Computed values

When the band of the wag of NH2 bonded to Hf and Si (mixed with the twist of NH2 bonded to Hf and Si; the highest in wavenumber of 3 such; one mode per cell) at the reacting site before the step N-HfCl3* + NH3 → N-HfCl2(NH2)* + HCl (earlier: HfCl4 binds at N-H and loses Cl as HCl) on NH₂/NH-terminated β-Si₃N₄(0001) (6.0 NH₂ nm⁻², 6.0 NH nm⁻²) (1.5 nm² cell) is calculated with rev-vdW-DF2 (remark: such values missed their lab check in r2SCAN+rVV10), the wave number (harmonic) is 925 cm-1.

We ran PBEsol at r2SCAN's lattice on sulfur on a lattice site neighboring fluorine in an interstitial position in diamond cubic silicon (charge +1, C1 symmetry, local vibrational mode: the only one, mainly a stretch of Si-F) and found that its harmonic wavenumber for a supercell of 64 lattice sites with single-k-point sampling is 782 cm-1.

We ran r2SCAN+rVV10 on the band of the Si-O stretch of OH bonded to Si (mixed with the bend of OH bonded to Si; motion of the slab's own bonds; 3 modes per cell) at the reacting site before the step O-H* + Mo(NtBu)2(NMe2)2 → O-Mo(NtBu)2(NMe2)* + HNMe2 on (101) surface of α-cristobalite SiO₂ with 4.9 Q³ silanols/nm² (1.6 nm² cell) (remark: such values missed their lab check in r2SCAN+rVV10) and found that its intensity-weighted band centre (harmonic) is 913 cm-1.

When hydrogen in an interstitial position in sapphire (alumina) (charge +1, C1 symmetry, local vibrational mode: the 3rd highest of 3, a bend or wag of H across its bond to O) is calculated with RPBE at r2SCAN's lattice, the wave number within the harmonic approximation is 954 cm-1.

When nitrogen replacing oxygen in baddeleyite-type hafnium oxide (charge +2, at a 3-fold site of O, C1 symmetry, local vibrational mode: the only one, mainly a stretch of O-N) is calculated with r2SCAN (remark: its lab check passed, but had no case like this), the wave number within the harmonic approximation is 966 cm-1, the harmonic vibrational frequency with the defect's ¹⁴N replaced by ¹⁵N is 949 cm-1 and the harmonic vibrational frequency with ¹⁸O substituted for ¹⁶O at an O site 1.41 Å from the defect N atom is 943 cm-1.

When the band of the bend of GeH bonded to three Ge (6 modes per cell) at the reacting site after the step Si2H6(g) → Si2H5* + H* (at two bonded surface atoms (bare Ge and bare Ge)) on Ge(110) covered with hydrogen except at the reacting site (1.4 nm² cell) is calculated with PBEsol (remark: the product may have lower forms), the intensity-weighted band centre (harmonic) is 542 cm-1.

We ran PBEsol on the band of the Si-O stretch of OH bonded to Si (mixed with the motion of the slab's own bonds; the higher in wavenumber of 2 such; one mode per cell) on 4H-SiC(0001) with one Si–OH bond at every outermost Si atom (1.0 nm² cell) (remark: an idealized termination) and found that its wave number (harmonic) is 919 cm-1.